Computed values

At the r²SCAN molecular dynamics level, a recoiling N atom in GaN [P63mc] (wurtzite structure, bonded to 4 Ga, 192-atom cell at 0 K, kicked along [0.11 0.08 -0.19 -1], 10° from pointing at a bonded neighbour, on a line that passes 0.3 Å from the Ga atom 1.9 Å ahead, one trajectory after a recoil of 32.6 eV) shows a time at which the potential energy reaches its maximum of 5.5 fs, a distance between the recoiling atom and its original site at the time of maximum PE of 0.93 angstrom, a d$_{min}$(Ga–Ga) reached in the cell of 2.10 angstrom, a shortest Ga-N interatomic distance in the supercell during the trajectory of 1.11 angstrom and a d$_{min}$(N–N) reached in the cell of 1.26 angstrom.
At the r²SCAN molecular dynamics level, a primary knock-on arsenic atom in AlAs [F$\bar{4}$3m] (bonded to 4 Al, 144-atom cell at 0 K, kicked along [-0.08 -1 -0.75], 33° from pointing at a bonded neighbour, on a line that passes 0.6 Å from the As atom 4.0 Å ahead, one trajectory after a recoil of 46.9 eV) shows a time at which the potential energy reaches its maximum of 206.6 fs, a distance between the recoiling atom and its original site at the time of maximum PE of 5.71 angstrom, a d$_{min}$(Al–Al) reached in the cell of 2.20 angstrom, a shortest Al-As interatomic distance in the supercell during the trajectory of 1.73 angstrom and a d$_{min}$(As–As) reached in the cell of 1.63 angstrom.